Computed values

Q: What does PET-OMat-S (machine-learned potential) give for Co2AgCu (space group P-6m2)?
A: The V/N is 13.0 Å^3/atom.

Q: What does SevenNet-0 (machine-learned potential) give for Ba8P4OH2 (space group I4/mmm)?
A: The V/N is 30.2 Å^3/atom.